crystal & space group & method & cell volume per atom [Å3/atom] \\
\hline
AuIn4Pd & P4/mmm, no. 123 & WC & 22.8 \\
Ag2CuLa & F-43m, no. 216 & DFT (PBEsol) & 20.4 \\
GaKS2 & I4/mcm, no. 140 & DFT (PBEsol) & 22.5 \\
GaIn3N3As & P3m1 & HSE06 hybrid DFT & 17.0 \\